crystal & symmetry & case & theory & remark & result \\
\hline
AlGa$_4$N$_2$P$_3$ & R3m, no. 160 & (11-20) facet, 5.4 Å film & HSE12s & - & theoretical E$_g$ (direct) 1.636 eV \\
intermetallic LaPt$_3$Au & Imm2, no. 44 & - & optB88-vdW & - & density of states within about 0.4 eV of the Fermi energy 0.821 states/eV per atom \\
platinum vanadium selenide PtV$_2$Se$_6$ & C2/m, no. 12 & isolated sheet, 1 layer & r²SCAN & doubtful: it includes the strain energy of another functional's geometry & E$_f$ -0.67 eV per atom \\
Sc3Rh4Zn & R-3m & (10-10) surface, 5.1 Å film & HISS & - & density of states within about 0.2 eV of the Fermi energy 0.395 states/eV per atom \\
intermetallic V$_6$RhPd & Pm-3, no. 200 & Va$_{Rh}^{0}$ defect, 32-atom cell, from the pure elements & PBEsol & - & formation energy E$_f$ 4.59 eV \\
Lu$_2$Si$_2$O$_7$ & P4$_1$2$_1$2, no. 92 & v$_{Si}^{0}$ defect, 44-atom cell & AM05 & - & total spin moment per cell 1.999 μB; largest on-site spin moment 0.720 μB \\
ZrAg5 & C2/m & Cu substituting for Ag (next to 12 Ag), 1 in 30 & PBEsol & - & substitutional energy 0.38 eV \\
Y5Ru4Ga & P4/mmm & - & PET-OMAD-S (machine-learned potential) & - & E$_f$ -0.34 eV per atom \\
LaSAt & R-3m & neutral La interstitial, 24-atom cell & HSE06+D3(BJ) & - & theoretical largest gap near E$_F$ 2.528 eV; theoretical energy separation between the highest filled and lowest empty states 0.000 eV \\
monoclinic WP$_2$ & - & (110) facet, 8.7 Å film & r²SCAN & - & surface energy 1.38 J/m2 \\
tantalum niobium molybdenum sulfide TaNb$_2$MoS$_8$ & P-6m2, no. 187 & Sc$_{Ta}$ defect, 1 in 4 & r²SCAN+D3(BJ) & doubtful & total spin moment per cell 6.906 μB \\
intermetallic CaZn$_2$AlSn & F222, no. 22 & - & SG4 & doubtful & density of states within about 0.4 eV of the Fermi energy 0.263 states/eV per atom; energy relative to the composition-weighted average of CaZn$_2$Al$_2$ and CaZn$_2$Sn$_2$ in their I4/mmm forms 0.293 meV per atom \\
Hf$_3$C$_2$Si & P6$_3$/mmc, no. 194 & - & PBEsol & - & elastic stiffness coefficient c$_{33}$ 347.0 GPa; elastic stiffness coefficient c$_{44}$ 158.9 GPa; isotropic Poisson ratio (VRH) 0.205 \\
zirconium carbide Zr$_5$C$_4$ & R-3m, no. 166 & - & PBEsol & - & elastic stiffness coefficient c$_{33}$ 302.1 GPa; elastic stiffness coefficient c$_{44}$ 9.00 GPa; isotropic Poisson ratio (VRH) 0.394 \\
intermetallic Ag$_3$Cu$_2$ & P4/nmm, no. 129 & (101) facet, 8.4 Å film & HSE06 & - & theoretical bandgap 0.00 eV \\
cesium indium bromide CsInBr$_3$ & R-3, no. 148 & (10-10) facet, 9.4 Å film & PBEsol & - & ionization potential (IP) 5.51 eV \\